{"formula": "SrNi2Si", "sg": "Pmmn", "case": "neutral Si-on-Ni antisite, 32-atom cell", "xc": "PBEsol", "near-Fermi-level density of states (DOS, window half-width ≈ 0.4 eV) [states/eV per atom]": 0.504}
{"formula": "Zr₆IrSn₂", "sg": "P6̄2m", "case": "lead substitutional on tin (PbSn), 1-in-6 replacement", "xc": "r2SCAN", "near-Fermi-level density of states (DOS, window half-width ≈ 0.4 eV) [states/eV per atom]": 0.933}
{"formula": "TaPdCu₄", "sg": "F4̄3m", "case": "neutral palladium on the tantalum site (PdTa), periodic cell with 24 atoms", "xc": "PBEsol", "near-Fermi-level density of states (DOS, window half-width ≈ 0.4 eV) [states/eV per atom]": 0.472}
{"formula": "NbRu₃Co₂Al₄", "sg": "P4mm", "xc": "HSE06", "near-Fermi-level density of states (DOS, window half-width ≈ 0.4 eV) [states/eV per atom]": 0.324}
{"formula": "Nb4B2SnGe", "sg": "P-6m2", "xc": "HSE06", "near-Fermi-level density of states (DOS, window half-width ≈ 0.4 eV) [states/eV per atom]": 0.384}
{"formula": "Ti₂SbS", "sg": "R3m", "case": "neutral oxygen interstitial (Oᵢ), periodic cell with 52 atoms", "xc": "HSE06", "near-Fermi-level density of states (DOS, window half-width ≈ 0.4 eV) [states/eV per atom]": 0.517}
{"formula": "CaFeNiSi₂", "sg": "I4̄m2", "case": "chromium substitutional on iron (CrFe), 1-in-5 replacement", "xc": "r2SCAN", "near-Fermi-level density of states (DOS, window half-width ≈ 0.4 eV) [states/eV per atom]": 0.634, "spin polarization near E_F [%]": -8.92, "net spin magnetic moment per cell [μ_B]": 9.195, "largest atomic spin magnetic moment [μ_B]": 2.842}
{"formula": "Ca₃Au₈Sn₃", "sg": "P1̄", "case": "neutral vacant gold site (VAu) (10-fold site), periodic cell with 28 atoms", "xc": "PBEsol", "near-Fermi-level density of states (DOS, window half-width ≈ 0.4 eV) [states/eV per atom]": 0.386}
{"formula": "Co₈InGaAl₆", "sg": "Fmmm", "xc": "AM05", "near-Fermi-level density of states (DOS, window half-width ≈ 0.4 eV) [states/eV per atom]": 0.568}
{"formula": "Hf₄TiC₂N₃", "sg": "Immm", "case": "chlorine substitutional on carbon (ClC), 1-in-6 replacement", "xc": "r2SCAN+SOC", "near-Fermi-level density of states (DOS, window half-width ≈ 0.4 eV) [states/eV per atom]": 0.327}
{"formula": "L12-ordered CoPt₃", "case": "rhodium substitutional on cobalt (RhCo), 1-in-8 replacement", "xc": "SOGGA", "near-Fermi-level density of states (DOS, window half-width ≈ 0.4 eV) [states/eV per atom]": 1.384, "spin polarization near E_F [%]": -39.60, "largest atomic spin magnetic moment [μ_B]": 2.025}
{"formula": "MgLa₂Rh₄Si₃", "sg": "P4̄m2", "case": "neutral rhodium on the silicon site (RhSi) (5-fold site), periodic cell with 30 atoms", "xc": "r2SCAN+rVV10", "near-Fermi-level density of states (DOS, window half-width ≈ 0.4 eV) [states/eV per atom]": 0.521}
{"formula": "ordered Mg₀.₅Zn₀.₅La", "sg": "Fm3̄m", "xc": "PBEsol", "near-Fermi-level density of states (DOS, window half-width ≈ 0.4 eV) [states/eV per atom]": 0.927}
{"formula": "platinum monoboride (PtB)", "sg": "R3̄m", "xc": "r2SCAN+SOC", "remark": "doubtful", "near-Fermi-level density of states (DOS, window half-width ≈ 0.4 eV) [states/eV per atom]": 0.208}
{"formula": "HfZrC2", "sg": "P-3m1", "xc": "HISS", "near-Fermi-level density of states (DOS, window half-width ≈ 0.4 eV) [states/eV per atom]": 0.095}
{"formula": "Co3PtAl4", "sg": "P4/mmm", "xc": "HSE06", "near-Fermi-level density of states (DOS, window half-width ≈ 0.4 eV) [states/eV per atom]": 0.251}
{"formula": "LaIrSbO", "sg": "P4/nmm", "xc": "HISS", "near-Fermi-level density of states (DOS, window half-width ≈ 0.4 eV) [states/eV per atom]": 0.262}
{"formula": "Hf2CSb", "sg": "P63/mmc", "xc": "SCAN", "near-Fermi-level density of states (DOS, window half-width ≈ 0.4 eV) [states/eV per atom]": 0.410}
{"formula": "plutonium(III) hydride (PuH₃)", "sg": "P6₃/mmc", "case": "carbon substitutional on hydrogen (CH) (9-fold site), with 5.56% carbon", "xc": "PBEsol+SOC", "remark": "not the ground state", "near-Fermi-level density of states (DOS, window half-width ≈ 0.4 eV) [states/eV per atom]": 1.111, "net spin magnetic moment per cell [μ_B]": 24.38, "largest atomic spin magnetic moment [μ_B]": 4.367, "largest absolute orbital contribution to an atom's magnetic moment [μ_B]": 2.717}
{"formula": "FeN2", "sg": "Pnnm", "case": "P substituting for N, 1 in 16", "xc": "optB86b-vdW", "near-Fermi-level density of states (DOS, window half-width ≈ 0.4 eV) [states/eV per atom]": 0.691, "spin polarization near E_F [%]": -2.41, "net spin magnetic moment per cell [μ_B]": 0.198, "largest atomic spin magnetic moment [μ_B]": 0.053}
{"formula": "MnAu₃", "sg": "Fmmm", "case": "neutral manganese on the gold site (MnAu) (site 3 of 3), periodic cell with 32 atoms", "xc": "HISS", "near-Fermi-level density of states (DOS, window half-width ≈ 0.4 eV) [states/eV per atom]": 0.216, "spin polarization near E_F [%]": -9.92, "net spin magnetic moment per cell [μ_B]": 4.468, "largest atomic spin magnetic moment [μ_B]": 4.648}
{"formula": "Ti10PdPt", "sg": "C2/m", "xc": "PBEsol", "near-Fermi-level density of states (DOS, window half-width ≈ 0.4 eV) [states/eV per atom]": 1.393, "polycrystalline shear modulus in the Voigt-Reuss-Hill approximation [GPa]": 37.18, "Young's modulus E in the Hill approximation [GPa]": 102.4, "largest normal-mode wavenumber at the simulation cell's Brillouin-zone center [cm-1]": 277.9, "Poisson's ratio (Hill)": 0.377, "aggregate compressional wave velocity V_P [km s⁻¹]": 5.266}
{"formula": "TaMo₄CN₄", "sg": "P3m1", "case": "chromium substitutional on molybdenum (CrMo) (site 1 of 4), with 6.25% chromium", "xc": "HSE06", "near-Fermi-level density of states (DOS, window half-width ≈ 0.4 eV) [states/eV per atom]": 0.284, "spin polarization near E_F [%]": 0.88, "net spin magnetic moment per cell [μ_B]": 2.731, "largest atomic spin magnetic moment [μ_B]": 2.710}
{"formula": "Ta₂PdSe₆", "sg": "C2/m", "case": "neutral vacant tantalum site (VTa), periodic cell with 27 atoms", "xc": "rVV10", "near-Fermi-level density of states (DOS, window half-width ≈ 0.4 eV) [states/eV per atom]": 0.303}
{"formula": "Ta₂WVS₈", "sg": "P6̄m2", "case": "bismuth substitutional on sulfur (Bi_{S}) (site 4 of 4), 1-in-24 replacement", "xc": "r2SCAN+rVV10", "near-Fermi-level density of states (DOS, window half-width ≈ 0.4 eV) [states/eV per atom]": 0.448, "spin polarization near E_F [%]": -6.60, "largest atomic spin magnetic moment [μ_B]": 1.015}
{"formula": "CaMnIrGe2", "sg": "I-4m2", "case": "Ni substituting for Ir, 20% Ni", "xc": "HSE06", "near-Fermi-level density of states (DOS, window half-width ≈ 0.4 eV) [states/eV per atom]": 0.320, "spin polarization near E_F [%]": 11.84, "net spin magnetic moment per cell [μ_B]": 18.01, "largest atomic spin magnetic moment [μ_B]": 4.029}
{"formula": "Sc4Rh2PtGa", "sg": "R-3m", "case": "Sn substituting for Ga, 1 in 4", "xc": "r2SCAN+SOC", "near-Fermi-level density of states (DOS, window half-width ≈ 0.4 eV) [states/eV per atom]": 0.508}
{"formula": "TiTa5Al2C4", "sg": "P-3m1", "case": "Si substituting for C (next to 3 Ta and 3 Ti), 6.25% Si", "xc": "r2SCAN", "near-Fermi-level density of states (DOS, window half-width ≈ 0.4 eV) [states/eV per atom]": 0.243}
{"formula": "Ba₂GaBi₅", "sg": "I4mm", "case": "indium substitutional on gallium (InGa), 1-in-4 replacement", "xc": "optB88-vdW", "remark": "doubtful", "near-Fermi-level density of states (DOS, window half-width ≈ 0.4 eV) [states/eV per atom]": 0.494}
{"formula": "In₃TiSn₂O₆", "sg": "C2/m", "xc": "HSE06", "near-Fermi-level density of states (DOS, window half-width ≈ 0.4 eV) [states/eV per atom]": 0.099, "largest normal-mode wavenumber at the simulation cell's Brillouin-zone center [cm-1]": 585.7, "largest atomic spin magnetic moment [μ_B]": 0.745, "enthalpy of mixing ΔH_mix from the R3̄m end members InSnO₂ and InTiO₂ [meV/atom]": -71.32}
{"formula": "Ta2W4CN5", "sg": "P3m1", "case": "Ti substituting for W (site 1 of 4), 25% Ti", "xc": "LDA", "near-Fermi-level density of states (DOS, window half-width ≈ 0.4 eV) [states/eV per atom]": 0.340}
{"formula": "B19 TiPd", "sg": "Pmma", "case": "Cu substituting for Pd, 1 in 16", "xc": "HSE06", "remark": "doubtful: the cells may differ in a second way, such as a distortion that only some of them made, so their differences needn't come from the stated change", "near-Fermi-level density of states (DOS, window half-width ≈ 0.4 eV) [states/eV per atom]": 0.667}